DFT results

crystal; theory; cell volume per atom [Å3/atom]
CsCl-type IrAl; MACE-MPA-0 (machine-learned potential); 13.6